Q: What does AM05 give for Ta2Co12AlGa in I4/mmm (remark: doubtful: it includes the strain energy of another functional's geometry)?
A: The energy of mixing from TaCo6Ga and TaCo6Al in the P4/mmm structure is 0.397 meV/atom.